Calculated properties

Formula & Symmetry & Theory & Remark & Formation energy referenced to the I4/mmm phases of YRh2B2C and YRh2Ga2C [meV per atom] \\
\hline
YRh2GaBC & Fmm2 & DFT-PBEsol & doubtful: the cell and its end members may not have kept one structure & -4.028 \\